First-principles data

[HSE06+MBD-FI (on r2SCAN+rVV10's structures)] monoclinic Ge3AsTe6 (P21/m), scheme: MBD-FI, parts: layers: HSE06+MBD-FI exfoliation energy = 27.2 meV/Å²
[HSE06+MBD-FI (on r2SCAN+rVV10's structures)] CrSe2 (P-3m1), scheme: MBD-FI, parts: layers: HSE06+MBD-FI exfoliation energy = 26.64 meV/Å²
[HSE06+MBD-FI (on r2SCAN+rVV10's structures)] BiSbTe3 (R3m), scheme: MBD-FI, parts: layers: HSE06+MBD-FI exfoliation energy = 15.4 meV/Å²